Calculated properties

crystal	symmetry	case	method	result
zinc-blende GaP	No. 216	Cd–Zn complex (Cd(Ga)–Zn(Ga)), charge -1, spin 1/2, about Cs symmetry	HSE06 hybrid DFT	sum of Cd atomic spin populations 0.05 electrons; sum of Ga atomic spin populations 0.05 electrons; sum of P atomic spin populations 0.88 electrons; sum of Zn atomic spin populations 0.03 electrons
wurtzite GaN	-	Cd–Cd complex (Cd(Ga)–Cd(Ga)), charge +1, spin 3/2, about C1 symmetry	r2SCAN on HSE06 geometries	sum of Cd atomic spin populations 0.12 electrons; sum of Ga atomic spin populations -0.09 electrons; sum of N atomic spin populations 2.97 electrons